Simulation summary

ordered WS₁.₅Te₀.₅, point defect Bi(W) (next to 5 S and 1 Te) in a sheet, sublattice concentration 1/12; DFT-LDA (remark: doubtful); vacuum work function 5.62 eV